Calculated properties

Within PBEsol on HSE06 geometries, a complex of Ge on the Zr site and Sr on the Zr site in monoclinic ZrO2 in P21/c (charge -1, spin 1/2, about C1 symmetry, nucleus: Zr with 7 O at 2.07 to 2.21 Å, 2.16 Å from the atom with the most spin) (remark: this charge is never the stable one; the isotropic part lacks core polarization) is found to have a b(⁹¹Zr) (axial hf coupling, A∥ = a + 2b) of 0.26 MHz.